Calculated properties

We ran r²SCAN on the (100) surface of Nb₃Te (#223) and found that its work function is 3.75 eV.